Calculated properties

- Mo1 Na1 O4 Rb1 (Pna21, orthorhombic): r2SCANh formation energy -2.21 eV/atom
- As1 Mn1 Ti1 (P-62m, hexagonal): PBE density 7.02 g/cm³, energy above competing phases 13 meV/atom, cohesive energy 4.72 eV/atom, states at Fermi level 0.67 per eV per atom
- Cd1 F4 Mg1 (I41/a, tetragonal): r²SCAN formation energy -3.12 eV/atom
- Be1 Si1 V6 (Pm-3, cubic): PBE volume 12.7 Å³/atom
- Cs2 F1 Fe1 O2 (C2221, orthorhombic): PBE volume 25.3 Å³/atom
- Ba2 Na1 O6 V1 (I4/mcm, tetragonal): r²SCAN density 4.57 g/cm³, energy above competing phases 109 meV/atom, cohesive energy 5.19 eV/atom
- CuF2·2H2O (C2/m): r2SCAN+rVV10 largest atomic moment 0.76 μB, magnetisation 0.00 T, lead of parallel spins over the best other order -12 meV per magnetic atom [experiment: ordered moment 0.8 μB (for Cu, neutron diffraction)]
- UPtAs (P63/mmc): r²SCAN formation energy -1.00 eV/atom
- Mn1 O4 V1 (C2/c, monoclinic): r2SCAN+U+rVV10 volume 11.9 Å³/atom
- MoO2(OH) (Cmc21): rev-vdW-DF2 volume 10.5 Å³/atom
- Al1 La5 Mg4 (P4/m, tetragonal): r²SCAN formation energy -0.18 eV/atom
- Li1 S2 Sb1 (Pna21, orthorhombic): r²SCAN formation energy -0.75 eV/atom
- Cl1 Co4 O9 P2 (Cc, monoclinic): r2SCAN+U density 3.97 g/cm³, energy above competing phases 35 meV/atom
- Bi2 Mn3 (Ibam, orthorhombic): r2SCAN with spin-orbit coupling, self-consistent self-consistent anisotropy constant K in r2SCAN 0.89 MJ/m³, self-consistent anisotropy energy per magnetic atom in r2SCAN 0.214 meV
- Cs2 Hg1 O6 Se2 (R-3m, rhombohedral): r²SCAN magnetic moment 0.00 μB/atom
- Bi2TcO5 (C2/m): HSE06 volume 14.9 Å³/atom